Computed values

| crystal | symmetry | case | theory | remark | result |
|---|---|---|---|---|---|
| TiAg | P-3m1 | 4 + 4 superlattice | r2SCAN | - | DOS near EF (about ±0.4 eV) 0.775 states/eV per atom |
| Y2GeS | R-3m | - | HSE06 | - | DOS near EF (about ±0.4 eV) 0.192 states/eV per atom; highest zone-center phonon frequency of the computed cell 241.3 cm⁻¹ |
| ordered SrMo2Si1.5Ge0.5C | I4mm | - | PBEsol | - | DOS near EF (about ±0.4 eV) 0.470 states/eV per atom; GH 99.08 GPa; E_Hill 244.1 GPa; highest zone-center phonon frequency of the computed cell 721.0 cm⁻¹; mixing energy relative to SrMo2Si2C and SrMo2Ge2C in the P4/mmm structure -1.100 meV per atom; isotropic Poisson ratio (VRH) 0.232 |
| ordered V2Te0.5Se0.5 | Imma | - | rVV10 | - | DOS near EF (about ±0.4 eV) 0.880 states/eV per atom; highest zone-center phonon frequency of the computed cell 311.6 cm⁻¹; mixing energy relative to V2Se and V2Te in the P4/nmm structure -1.801 meV per atom |
| Cr4Al | C2/m | - | HSE06 | - | DOS near EF (about ±0.4 eV) 0.413 states/eV per atom |
| YTeO | Cmce | - | LDA | - | DOS near EF (about ±0.4 eV) 0.213 states/eV per atom |
| EuPdZnAl2 | Fmm2 | - | PBEsol+U | - | DOS near EF (about ±0.4 eV) 0.565 states/eV per atom; spin polarisation in the vicinity of the Fermi level 6.69 %; largest local magnetic moment (spin contribution) 6.708 μB |
| MgMnNi4Au2N2 | I4/mmm | - | r2SCAN+SOC | not the ground state | DOS near EF (about ±0.4 eV) 0.496 states/eV per atom; largest local magnetic moment (spin contribution) 3.510 μB; largest absolute orbital contribution to an atom's magnetic moment 0.016 μB |
| Ti2SO2 | C2 | - | PBEsol | - | DOS near EF (about ±0.4 eV) 0.440 states/eV per atom; GH 67.41 GPa; E_Hill 172.1 GPa; highest zone-center phonon frequency of the computed cell 568.3 cm⁻¹; isotropic Poisson ratio (VRH) 0.276; vL (polycrystal) 7.170 km s⁻¹ |
| In5N2PSbAs | Cm | - | SG4 | - | DOS near EF (about ±0.4 eV) 0.152 states/eV per atom |
| ordered Sn0.25Ge1.75C | P3m1 | +1% uniaxial strain along [11-20] | GFN1-xTB (tight binding) | doubtful: the cells may differ in a second way, such as a distortion that only some of them made, so their differences needn't come from the stated change | DOS near EF (about ±0.4 eV) 0.110 states/eV per atom; strain energy 0.345 meV per atom; σ (uniaxial, tension positive) 1.329 GPa |
| Ag3Cu2 | Fmmm | - | HSE06 | - | DOS near EF (about ±0.4 eV) 0.227 states/eV per atom |
| Mo6AlSn | Pm-3 | - | HSE06 | - | DOS near EF (about ±0.4 eV) 0.392 states/eV per atom |
| Ti2NbV2Fe | C2/m | - | AM05 | - | DOS near EF (about ±0.4 eV) 1.027 states/eV per atom |
| NbVMo2Se8 | Pmm2 | - | PBEsol | - | DOS near EF (about ±0.4 eV) 0.570 states/eV per atom; largest local magnetic moment (spin contribution) 0.000 μB |
| ordered Sr0.5Ca1.5Pt3Zn | R3m | - | PBEsol | - | DOS near EF (about ±0.4 eV) 0.361 states/eV per atom; GH 53.13 GPa; E_Hill 139.3 GPa; highest zone-center phonon frequency of the computed cell 244.2 cm⁻¹; mixing energy relative to Ca2Pt3Zn and Sr2Pt3Zn in the R-3m structure 3.814 meV per atom; isotropic Poisson ratio (VRH) 0.311 |
| LaNiGe3 | Fmm2 | - | PBEsol+SOC | - | DOS near EF (about ±0.4 eV) 0.280 states/eV per atom |
| Ca8AgAu3 | P422 | - | N12 | doubtful | DOS near EF (about ±0.4 eV) 0.760 states/eV per atom |
| Y2CuAgSn | Pm | - | r2SCAN | - | DOS near EF (about ±0.4 eV) 0.625 states/eV per atom; highest zone-center phonon frequency of the computed cell 190.0 cm⁻¹ |
| ZrTaNb4N6 | P-6m2 | - | HSE06 | - | DOS near EF (about ±0.4 eV) 0.173 states/eV per atom |
| Ti3Al | Fmmm | - | rev-vdW-DF2 | - | DOS near EF (about ±0.4 eV) 1.108 states/eV per atom |
| Sr2PtI | P21/m | - | HSE12 | - | DOS near EF (about ±0.4 eV) 0.294 states/eV per atom |
| MoFe2Si | I4/mmm | - | PBEsol | - | DOS near EF (about ±0.4 eV) 0.860 states/eV per atom; spin polarisation in the vicinity of the Fermi level 66.31 %; highest zone-center phonon frequency of the computed cell 328.9 cm⁻¹; largest local magnetic moment (spin contribution) 0.920 μB |
| Ga6N3PAs2 | P31m | - | AM05 | - | DOS near EF (about ±0.4 eV) 0.105 states/eV per atom |